According to transition-state theory on optB88-vdW//r2SCAN+rVV10, isopropoxodimethylaluminium adsorbed on a full inhibitor layer of aniline (bound by aniline → C6H6N* + ½ H2; 2.7 per nm²) on W(110) (clean surface) (A = 1.48 nm² per cell) (remark: not checked against measurements; with estimated vibrations) has an Arrhenius activation energy for molecular desorption (250 °C) of 1.31 eV, a log10(k_des/s⁻¹) for molecular desorption at 150 °C of 4.3, a log10(k_des/s⁻¹) for molecular desorption at 250 °C of 7.3 and a log10(k_des/s⁻¹) for molecular desorption at 350 °C of 9.3.